Q: What does r2SCAN give for an O atom (bonded to 2 In and 1 Zn; 3.98 Å from the defect) at an O vacancy holding one H (charge -1; as H on metal; the missing O was bonded to 3 In and 1 Zn; nearest metals In at 2.1 Å, Zn at 2.3 Å, In at 2.5 Å, In at 2.8 Å and Ga at 3.0 Å) in amorphous InGaZnO4 (a-InGaZnO4) (remark: not checked against measurements; a learned potential made the glass; it may ionize in a larger cell; metals trap two of the electrons, and in HSE06 such forms are almost never as stable as charge +1; includes a lasting rearrangement of the glass; without the cell's charged background, about 0.2 eV higher per unit of positive charge; with the core hole its sign may differ)?
A: The initial-state chemical shift of the O 1s binding energy from its mean in the defect-free film is -0.35 eV and the initial-state contribution to the O 1s binding energy shift, referenced to the same atom with no defect present is 0.17 eV.